DFT results

We ran RPBE//r²SCAN+rVV10 on the reaction H2O(g) → OH* + H* (dissociative adsorption) at the two atoms of one dimer (bare Si and bare Si) on otherwise Cl-terminated Si(001)-(2×1) (2.36 nm² supercell) (remark: not checked against measurements) and found that its adsorption energy prior to reaction (negative values indicate binding) is -0.68 eV and its reaction energy ΔE_r with respect to the isolated reactants is -2.29 eV.